Simulation summary

Task: estimate the r²SCAN result for a Zn atom (bonded to 4 O; 3.46 Å from the defect) at interstitial H (charge +1; as a hydroxyl; nearest metals Zn at 2.5 Å, In at 2.6 Å, Zn at 2.6 Å, Zn at 2.6 Å and In at 3.0 Å) in amorphous ternary oxide containing indium and zinc in a mole ratio of 1 to 2 (remark: not checked against measurements; a learned potential made the glass; includes a lasting rearrangement of the glass; without the cell's charged background, about 0.2 eV higher per unit of positive charge; with the core hole its sign may differ).
Answer: initial-state Zn 1s core-level binding energy shift relative to the Zn average in the defect-free film 0.15 eV and defect-induced initial-state shift in the Zn 1s binding energy of the same atom -0.18 eV

Task: estimate the r²SCAN result for a Zn atom (bonded to 4 O and 1 H; to 4 O without the defect; 1.87 Å from the defect) at an O vacancy holding two H (charge 0; as two H on metals; the missing O was bonded to 2 In and 2 Zn; nearest metals In at 2.2 Å, In at 2.2 Å, Zn at 2.4 Å, Zn at 3.1 Å and Zn at 3.1 Å) in amorphous In-Ga-Zn oxide (In:Ga:Zn = 2:1:3) (remark: not checked against measurements; a learned potential made the glass; with the core hole its sign may differ).
Answer: initial-state Zn 1s core-level binding energy shift relative to the Zn average in the defect-free film 0.05 eV and defect-induced initial-state shift in the Zn 1s binding energy of the same atom 0.13 eV